DFT results

When an O vacancy with added F near the interface of monoclinic HfO2(001) on amorphous SiO2 (2.0 angstroms inside the SiO2 (amorphous) from interface 1) is calculated with TASK (remark: one site in one model; shallow levels aren't counted), the stable charge state with the Fermi level at the VBM of monoclinic HfO2 is 1 e and the stable charge with the Fermi level at the CBM of monoclinic HfO2 is -1 e.